PBEsol gives YMn2GeC (Cmcm) a lattice parameter a of 3.705 Å, a lattice parameter b of 10.53 Å, a unit-cell edge length c of 7.039 Å, a theoretical density of 6.854 g/cm^3, a mean NN distance of 2.081 Å and a minimum nearest-neighbour distance of 1.804 Å.

PET-OMat-S (machine-learned potential) gives Ga4Sb3As (P-43m) an alloy formation enthalpy from the F-43m parent compounds GaAs and GaSb of 17.49 meV/atom.

PBE predicts that MoW2O9 (P-3m1) (remark: doubtful: it includes the strain energy of another functional's geometry) has an enthalpy of formation of -2.02 eV atom⁻¹.

PBEsol gives a film with its surfaces parallel to the (110) planes of hafnium(IV) carbide (approx. thickness 10 Å, Ti instead of the outermost Hf) a vacuum work function of 4.05 eV.

PBEsol gives the (010) surface of Ni2Ge (Pnma) (5.7 Å film) a surface energy of 1.84 J/m².

PET-MAD-S 1.6 (machine-learned potential) gives ScAgGe (P-62m) an enthalpy of formation of -0.61 eV atom⁻¹.

vdW-DF predicts that the (100) surface of ZrO2 (P42/nmc) (3.6 Å film) has an electron affinity (EA) of 2.88 eV. In experiments on ZrO2 (phase not stated), the electron affinity is 2.4 eV.

PBE gives yttrium orthoniobate (001) (P2/c) (t_film = 10.5 Å) an IP of 6.94 eV.

SevenNet-l3i5 (machine-learned potential) gives a Mo_Cr^{0} center in WMo2CrN4 (P-3m1) (32-site supercell, all Δμ = 0 relative to the elemental phases) an E_form of 0.66 eV.

WC predicts that W2MoSi6 (001) (C2/m) (t_film = 13.4 Å) has an average DOS within approximately ±0.2 eV of the Fermi level of 0.414 states/eV per atom.

rSCAN predicts that an Al_Ni center in NiCuSb2 (P-3m1) (25% Al substitution) has an average DOS within approximately ±0.4 eV of the Fermi level of 0.394 states/eV per atom.

r2SCAN predicts that a Li_i^{0} center in Hf3ZrO8 (Pmm2) (24 atoms per supercell) (remark: doubtful) has a total magnetic moment per cell of 1 μB and a largest atomic spin magnetic moment of 0.496 μB.

r2SCAN gives a V_Si^{0} center (next to 1 Si and 3 Sn) in Si4Ge3Sn (P3m1) (32-site supercell, all Δμ = 0 relative to the elemental phases) (remark: doubtful: it includes the strain energy of another functional's geometry) an E_form of 1.43 eV.

PBE0@PBE gives Al4AsP3 (P-43m) a computed largest energy gap near the Fermi level of 2.606 eV and a computed gap between the highest occupied and lowest unoccupied levels of 2.606 eV.

PBE+D3(BJ) predicts that a two-dimensional crystal of PtSSe (P-3m1) (thickness 1 layer) has a mean NN distance of 2.442 Å, an out-of-plane distance between the outermost atoms of 2.573 Å and a lattice parameter a of 3.619 Å.

PBE gives zinc-blende boron monophosphide (110) (t_film = 8.0 Å) an IP of 5.68 eV.

HSE06@PBE predicts that beta-trisilicon tetranitride has a computed largest energy gap near the Fermi level of 5.689 eV and a computed gap between the highest occupied and lowest unoccupied levels of 5.689 eV. In the lab, Si3N4 (amorphous) shows a band gap of 5.0 eV (approximate value).

PBE gives Ta2AsP (11-20) (P-6m2) (t_film = 8.4 Å) a mean NN distance of 2.523 Å, a slab thickness between the outermost nuclei of 7.446 Å and a minimum nearest-neighbour distance of 2.467 Å.

revPBE gives a v_V^{0} center (site 1 of 3) in Ga3V3N8 (Pm) (28 atoms per supercell) a computed gap between the highest occupied and lowest unoccupied levels of 0.000 eV.

r2SCAN+rVV10 predicts that a Hg_Al center in In2AlN3 (P3m1) (site fraction 1/4) (remark: doubtful: it includes the strain energy of another functional's geometry) has a substitution energy E_sub of 5.74 eV.

PBE+D3(BJ) gives SnPtS4 (P2/m) (remark: without LO-TO splitting) a highest phonon wavenumber at q = 0 (without LO–TO splitting) of 332 cm^-1.

PBE+D3(BJ) gives a two-dimensional crystal of NbSSe (P-3m1) (thickness of 2 layers) an average DOS within approximately ±0.2 eV of the Fermi level of 0.869 states/eV per atom.

PET-MAD-S 1.6+D3(BJ) (machine-learned potential) predicts that a two-dimensional crystal of Mo2S3Se (P2_1/m) (thickness of 3 layers) has an energy of cleavage of 0.47 J/m².

HSE06 gives α-ytterbium(II) hydride (100) (t_film = 11.3 Å) (remark: 4f levels left out) a computed band gap of 4.13 eV.